{"formula": "bare Re(0001) surface", "case": "ordered monolayer of the carboxylic acid C9H18O2 (R-COOH → RCOO* + ½ H2, R = octyl), surface density 3.81 molecules per nm², 1 in each cell", "xc": "rev-vdW-DF2", "remark": "this kind of calculation missed its lab check", "monolayer thickness (from the uncoated surface's top atom to the molecules', not counting H) [Å]": 9.4}
{"formula": "reaction Al(C2H5)(Cp)* → Al(Cp)* + C2H5* on Al/Cu-terminated θ-CuAl2(101)", "xc": "rev-vdW-DF2", "remark": "this method puts whole depositions too far uphill", "reaction energy (each species adsorbed separately) [eV]": -0.14}